DFT results

At the r²SCAN+rVV10 level, P4/mmm Sr2Nb5O9(001) on P212121 KAs(001) shows a shortest distance across the interface of 2.61 Å and an interfacial dipole energy of 1.26 eV.

At the r²SCAN+rVV10 level, Fm-3m Cu(110) on P63/mmc MnTe(10-12) shows a shortest distance across the interface of 2.44 Å and an interfacial dipole energy of 0.404 eV.

At the r²SCAN+rVV10 level, La2Sn2O7(100) (Fd-3m) with a Ta(100) (Im-3m) overlayer shows a shortest distance across the interface of 1.98 Å.

At the r²SCAN+rVV10 level, CdSe(10-10) (P63mc) with a Cr2AlC(0001) (P63/mmc) overlayer shows a shortest distance across the interface of 2.40 Å and an interfacial dipole energy of -0.283 eV.

According to r²SCAN+rVV10, MgTe2(100) (Pa-3) with a ZrRu(100) (Pm-3m) overlayer has a shortest distance across the interface of 2.68 Å and an interfacial dipole energy of -1.24 eV.

According to r²SCAN+rVV10, InP(110) (F-43m) with a MnPt(001) (P4/mmm) overlayer has a shortest distance across the interface of 2.37 Å and an interfacial dipole energy of 0.689 eV.

According to r²SCAN+rVV10, P63/mmc Pt2Si3(0001) on Fd-3m Ge(111) has a shortest distance across the interface of 2.39 Å and an interfacial dipole energy of -0.256 eV.

At the r²SCAN+rVV10 level, Fm-3m Pd(111) on P-3m1 SrMg2As2(0001), fit 2 shows a shortest distance across the interface of 2.42 Å and an interfacial dipole energy of 1.93 eV.

At the r²SCAN+rVV10 level, RbAu(110) (Pm-3m) with a Ti2AlC(0001) (P63/mmc) overlayer shows a shortest distance across the interface of 2.61 Å and an interfacial dipole energy of 2.41 eV.

At the r²SCAN+rVV10 level, Ca2Al2O5(010) (Ima2) with a Nb3Pt(110) (Pm-3n) overlayer shows a shortest distance across the interface of 2.09 Å and an interfacial dipole energy of 1.11 eV.

At the r²SCAN+rVV10 level, HfO2(100) (Pca21) with a W(110) (Im-3m) overlayer, fit 2 shows a shortest distance across the interface of 2.01 Å and an interfacial dipole energy of 0.304 eV.

According to r²SCAN+rVV10, Cmcm CaPtO3(001) on Fm-3m ScN(100), fit 2 has a shortest distance across the interface of 2.05 Å.

At the r²SCAN+rVV10 level, ZrSe3(001) (P21/m) with a Ca(100) (Fm-3m) overlayer shows a shortest distance across the interface of 2.86 Å and an interfacial dipole energy of -1.91 eV.

According to r²SCAN+rVV10, V2O5(001) (P21/m) with an AuSn(10-11) (P63/mmc) overlayer has a shortest distance across the interface of 2.11 Å and an interfacial dipole energy of -2.86 eV.

According to r²SCAN+rVV10, I41/amd Sn(101) on P212121 BaSiO3(001), fit 2 has a shortest distance across the interface of 2.24 Å and an interfacial dipole energy of 2.00 eV.

According to r²SCAN+rVV10, ZnO(10-10) (P63mc) with a Ca(111) (Fm-3m) overlayer, fit 4 has a shortest distance across the interface of 2.31 Å and an interfacial dipole energy of -1.06 eV.